Computed values

Calculations on an In atom (bonded to 6 O; 2.82 Å from the defect) at interstitial H (charge +1; as a hydroxyl; nearest metals Ga at 2.4 Å, In at 2.8 Å, Ga at 2.8 Å, In at 3.0 Å and Ga at 3.1 Å) in amorphous indium gallium oxide with an atomic In:Ga ratio of 1:2 with r²SCAN (remark: not checked against measurements; a learned potential made the glass; without the cell's charged background, about 0.2 eV higher per unit of positive charge; with the core hole its sign may differ) yield a ΔE_B(In 1s, initial state) with respect to the pristine-film In average of -0.05 eV and an In 1s BE shift (initial state only, same atom, defective minus pristine) of 0.13 eV.
With r²SCAN, we obtain for an In atom (bonded to 5 O; 3.50 Å from the defect) at interstitial H (charge +1; as a hydroxyl; nearest metals Zn at 2.3 Å, In at 2.4 Å, In at 2.6 Å, In at 2.7 Å and In at 3.5 Å) in non-crystalline In–Ga–Zn oxide with [In]:[Ga]:[Zn] = 3:2:1 (remark: not checked against measurements; a learned potential made the glass; without the cell's charged background, about 0.2 eV higher per unit of positive charge; with the core hole its sign may differ) a ΔE_B(In 1s, initial state) with respect to the pristine-film In average of 0.14 eV and an In 1s BE shift (initial state only, same atom, defective minus pristine) of 0.02 eV.
With r²SCAN, we obtain for an In atom (bonded to 5 O; 2.68 Å from the defect) at an O vacancy holding one H (charge +1; as H on metal; the missing O was bonded to 3 In and 1 Zn; nearest metals In at 2.0 Å, Zn at 2.2 Å, In at 2.2 Å, In at 2.7 Å and Zn at 3.3 Å) in amorphous indium zinc oxide with an atomic In:Zn ratio of 2:1 (remark: not checked against measurements; a learned potential made the glass; without the cell's charged background, about 0.2 eV higher per unit of positive charge; with the core hole its sign may differ) a ΔE_B(In 1s, initial state) with respect to the pristine-film In average of 0.40 eV and an In 1s BE shift (initial state only, same atom, defective minus pristine) of 0.07 eV.
With r²SCAN, we obtain for an In atom (bonded to 6 O; 3.76 Å from the defect) at interstitial H (charge -1; as a hydroxyl; nearest metals Ga at 2.5 Å, In at 2.7 Å, Ga at 2.7 Å, In at 2.9 Å and Ga at 3.1 Å) in non-crystalline In–Ga–Zn oxide with [In]:[Ga]:[Zn] = 3:1:1 (remark: not checked against measurements; a learned potential made the glass; it may ionize in a larger cell; metals trap two of the electrons, and in HSE06 such forms are almost never as stable as charge +1; includes a lasting rearrangement of the glass; without the cell's charged background, about 0.2 eV higher per unit of positive charge; with the core hole its sign may differ) a ΔE_B(In 1s, initial state) with respect to the pristine-film In average of 0.03 eV and an In 1s BE shift (initial state only, same atom, defective minus pristine) of 0.02 eV.
With r²SCAN, we obtain for an In atom (bonded to 6 O; 2.63 Å from the defect) at interstitial H (charge +1; as a hydroxyl; nearest metals Ga at 2.4 Å, In at 2.6 Å, In at 2.7 Å, In at 3.4 Å and In at 3.6 Å) in amorphous indium gallium oxide with an atomic In:Ga ratio of 3:1 (remark: not checked against measurements; a learned potential made the glass; without the cell's charged background, about 0.2 eV higher per unit of positive charge; with the core hole its sign may differ) a ΔE_B(In 1s, initial state) with respect to the pristine-film In average of 0.05 eV and an In 1s BE shift (initial state only, same atom, defective minus pristine) of 0.47 eV.
Calculations on an In atom (bonded to 4 O; to 5 O without the defect; 2.59 Å from the defect) at interstitial H (charge -1; as a hydroxyl; nearest metals In at 2.6 Å, In at 2.7 Å, Ga at 2.7 Å, In at 2.8 Å and In at 3.0 Å) in non-crystalline In–Ga–Zn oxide with [In]:[Ga]:[Zn] = 2:1:2 with r²SCAN (remark: not checked against measurements; a learned potential made the glass; it may ionize in a larger cell; metals trap two of the electrons, and in HSE06 such forms are almost never as stable as charge +1; includes a lasting rearrangement of the glass; without the cell's charged background, about 0.2 eV higher per unit of positive charge; with the core hole its sign may differ) yield a ΔE_B(In 1s, initial state) with respect to the pristine-film In average of 0.26 eV and an In 1s BE shift (initial state only, same atom, defective minus pristine) of 0.45 eV.
With r²SCAN, we obtain for an In atom (bonded to 6 O; 3.33 Å from the defect) at two interstitial H from a split H2 (charge 0; as one H on metal and a hydroxyl; the metals nearest to either H are Zn at 1.6 Å, Ga at 2.4 Å, Zn at 2.5 Å, Ga at 2.6 Å and Zn at 2.7 Å) in low-density amorphous InGaZnO4 (5.53 g/cm³) (remark: not checked against measurements; a learned potential made the glass; with the core hole its sign may differ) a ΔE_B(In 1s, initial state) with respect to the pristine-film In average of 0.23 eV and an In 1s BE shift (initial state only, same atom, defective minus pristine) of 0.04 eV.
Calculations on an In atom (bonded to 6 O; to 5 O without the defect; 2.98 Å from the defect) at interstitial H (charge -1; as a hydroxyl; nearest metals In at 2.5 Å, Ga at 2.6 Å, Ga at 2.6 Å, In at 3.0 Å and Ga at 3.2 Å) in amorphous indium gallium oxide with an atomic In:Ga ratio of 1:5 with r²SCAN (remark: not checked against measurements; a learned potential made the glass; metals trap two of the electrons, and in HSE06 such forms are almost never as stable as charge +1; without the cell's charged background, about 0.2 eV higher per unit of positive charge; with the core hole its sign may differ) yield a ΔE_B(In 1s, initial state) with respect to the pristine-film In average of -0.21 eV and an In 1s BE shift (initial state only, same atom, defective minus pristine) of -0.12 eV.
Calculations on an In atom (bonded to 5 O; to 6 O without the defect; 2.40 Å from the defect) at an O vacancy (charge 0; the missing O was bonded to 2 In and 1 Ga; nearest metals Ga at 1.7 Å, In at 1.9 Å, In at 2.4 Å, In at 3.0 Å and Ga at 3.1 Å) in amorphous In-Ga oxide (In:Ga = 2:1) with r²SCAN (remark: not checked against measurements; a learned potential made the glass; with the core hole its sign may differ) yield a ΔE_B(In 1s, initial state) with respect to the pristine-film In average of 0.21 eV and an In 1s BE shift (initial state only, same atom, defective minus pristine) of 0.29 eV.
Calculations on an In atom (bonded to 5 O; to 6 O without the defect; 2.58 Å from the defect) at an O vacancy holding one H (charge -1; as H on metal; the missing O was bonded to 1 In, 1 Ga and 2 Zn; nearest metals Zn at 1.6 Å, Ga at 1.7 Å, Zn at 2.0 Å, In at 2.6 Å and Zn at 3.2 Å) in amorphous In-Ga-Zn oxide (In:Ga:Zn = 4:2:3) with r²SCAN (remark: not checked against measurements; a learned potential made the glass; it may ionize in a larger cell; metals trap two of the electrons, and in HSE06 such forms are almost never as stable as charge +1; without the cell's charged background, about 0.2 eV higher per unit of positive charge; with the core hole its sign may differ) yield a ΔE_B(In 1s, initial state) with respect to the pristine-film In average of 0.04 eV and an In 1s BE shift (initial state only, same atom, defective minus pristine) of 0.11 eV.
With r²SCAN, we obtain for an In atom (bonded to 5 O; to 6 O without the defect; 3.42 Å from the defect) at interstitial H (charge -1; as a hydroxyl; nearest metals In at 2.5 Å, In at 2.7 Å, In at 2.8 Å, In at 2.9 Å and In at 2.9 Å) in amorphous-phase In2O3 (remark: not checked against measurements; a learned potential made the glass; it may ionize in a larger cell; metals trap two of the electrons, and in HSE06 such forms are almost never as stable as charge +1; includes a lasting rearrangement of the glass; without the cell's charged background, about 0.2 eV higher per unit of positive charge; with the core hole its sign may differ) a ΔE_B(In 1s, initial state) with respect to the pristine-film In average of 0.00 eV and an In 1s BE shift (initial state only, same atom, defective minus pristine) of -0.07 eV.
With r²SCAN, we obtain for an In atom (bonded to 5 O; 2.94 Å from the defect) at an O vacancy (charge +2; the missing O was bonded to 3 In and 1 Zn; nearest metals In at 2.0 Å, Zn at 2.2 Å, In at 2.2 Å, In at 2.9 Å and Zn at 3.1 Å) in non-crystalline In–Ga–Zn oxide with [In]:[Ga]:[Zn] = 10:1:1 (remark: not checked against measurements; a learned potential made the glass; includes a lasting rearrangement of the glass; without the cell's charged background, about 0.2 eV higher per unit of positive charge; with the core hole its sign may differ) a ΔE_B(In 1s, initial state) with respect to the pristine-film In average of 0.62 eV and an In 1s BE shift (initial state only, same atom, defective minus pristine) of 0.26 eV.
With r²SCAN, we obtain for an In atom (bonded to 6 O; to 5 O without the defect; 2.70 Å from the defect) at interstitial H (charge -1; as a hydroxyl; nearest metals Ga at 2.6 Å, In at 2.7 Å, In at 2.7 Å, Zn at 2.8 Å and Zn at 2.8 Å) in amorphous In-Ga-Zn oxide (In:Ga:Zn = 3:1:2) (remark: not checked against measurements; a learned potential made the glass; metals trap two of the electrons, and in HSE06 such forms are almost never as stable as charge +1; includes a lasting rearrangement of the glass; without the cell's charged background, about 0.2 eV higher per unit of positive charge; with the core hole its sign may differ) a ΔE_B(In 1s, initial state) with respect to the pristine-film In average of -0.24 eV and an In 1s BE shift (initial state only, same atom, defective minus pristine) of -0.39 eV.
With r²SCAN, we obtain for an In atom (bonded to 6 O; 3.69 Å from the defect) at an O vacancy holding two H (charge 0; as two H on metals; the missing O was bonded to 3 In and 1 Zn; nearest metals In at 2.0 Å, In at 2.1 Å, Zn at 2.5 Å, In at 2.6 Å and Zn at 3.2 Å) in non-crystalline In–Ga–Zn oxide with [In]:[Ga]:[Zn] = 2:1:3 (remark: not checked against measurements; a learned potential made the glass; with the core hole its sign may differ) a ΔE_B(In 1s, initial state) with respect to the pristine-film In average of -0.01 eV and an In 1s BE shift (initial state only, same atom, defective minus pristine) of 0.03 eV.
Calculations on an In atom (bonded to 6 O; 3.94 Å from the defect) at an O vacancy with one H 2.0 Å away (charge -1; as H on metal; the missing O was bonded to 1 In, 1 Ga and 1 Zn; the metals nearest to the vacant site are Zn at 1.6 Å, Ga at 1.7 Å, In at 2.3 Å, Zn at 3.4 Å and In at 3.4 Å) in non-crystalline In–Ga–Zn oxide with [In]:[Ga]:[Zn] = 5:1:6 with r²SCAN (remark: not checked against measurements; a learned potential made the glass; it may ionize in a larger cell; metals trap two of the electrons, and in HSE06 such forms are almost never as stable as charge +1; without the cell's charged background, about 0.2 eV higher per unit of positive charge; with the core hole its sign may differ) yield a ΔE_B(In 1s, initial state) with respect to the pristine-film In average of 0.06 eV and an In 1s BE shift (initial state only, same atom, defective minus pristine) of -0.26 eV.
Calculations on an In atom (bonded to 5 O; 3.02 Å from the defect) at interstitial H (charge -1; as a hydroxyl; nearest metals Zn at 2.3 Å, In at 2.5 Å, Zn at 2.5 Å, Zn at 2.7 Å and In at 3.0 Å) in amorphous indium zinc oxide with an atomic In:Zn ratio of 1:1 with r²SCAN (remark: not checked against measurements; a learned potential made the glass; it may ionize in a larger cell; metals trap two of the electrons, and in HSE06 such forms are almost never as stable as charge +1; includes a lasting rearrangement of the glass; without the cell's charged background, about 0.2 eV higher per unit of positive charge; with the core hole its sign may differ) yield a ΔE_B(In 1s, initial state) with respect to the pristine-film In average of -0.21 eV and an In 1s BE shift (initial state only, same atom, defective minus pristine) of -0.20 eV.